Calculated properties

According to transition-state theory on optB88-vdW//r²SCAN+rVV10, the reaction Mo(CO)6 → Mo(CO)5* + CO at a full inhibitor layer of methanesulfonic acid (bound by MeSO3H + OH* → CH3SO3* + H2O; 3.6 per nm²), less one molecule per cell, on amorphous Al2O3 with 7.2 OH per nm² (1.11 nm² cell, gas at 10 Pa) (remark: not checked against measurements; from a constrained structure, not a true saddle; one patch of a glass that a learned potential made; the slab has a lower form; with estimated vibrations) has a log10(k/s⁻¹) from the adsorbed state at 250 °C of -3.9.
According to r²SCAN+rVV10, an unsupported 8-cation-layer HfO2 (100) slab cleaved from the tetragonal P42/nmc phase (indexed on a 3.6 × 3.6 × 5.2 Å cell, with 2 H2O taken up on each face per 37 Å² cell) (remark: not checked against measurements) has a cation interlayer relaxation Δd_1,2 vs. bulk (counted from the surface inward, top and bottom averaged) of -16.9 %, a cation interlayer relaxation Δd_2,3 vs. bulk (counted from the surface inward, top and bottom averaged) of 11.9 %, a cation interlayer relaxation Δd_3,4 vs. bulk (counted from the surface inward, top and bottom averaged) of -6.3 % and a cation interlayer relaxation Δd_4,5 vs. bulk (counted from the surface inward, top and bottom averaged) of 5.7 %.
According to RPBE ΔSCF on r²SCAN+rVV10 geometries, a surface Co atom (bonded to 6 Si, and to C and Al of the adsorbate; 0.1 Å below the adsorbate-free surface's top heavy atom) beside intact adsorbed AlMe3 on clean CoSi2(111) with the surface stacking sequence Si/Co/Si (coverage 0.91 per nm²) (remark: its lab check passed, but had no case like this; at best metastable, as a reacted form is lower) has a Co 2p3/2 binding energy shift relative to the substrate peak of -0.18 eV.
According to r2SCAN, an O atom (bonded to 1 In, 1 Ga and 2 Zn at 1.95 to 2.25 Å) in a-InGaZnO4 (cooling rate 270 K/ps) (defect-free, quenched sample 5) (remark: such values missed their lab check; a learned potential made the glass) has a ¹⁷O QCC (C_Q) of 1.87 MHz and a quadrupolar asymmetry of 0.89.